{"formula": "CsKBrI", "sg": "R3m", "case": "+2% uniaxial strain along [0001]", "xc": "DFT-r2SCAN", "wavenumber of the lowest-lying optical phonon at the Brillouin zone centre (negative if imaginary) [1/cm]": 52.32, "average electronic part of the relative permittivity": 2.591, "directionally averaged long-wavelength refractive index": 1.610, "signed birefringence (nε − nω)": 0.010}